DFT results

Within r²SCAN, the (001) surface of Bi2O3 (P-421c) is found to have a surface energy of 0.39 J/m2.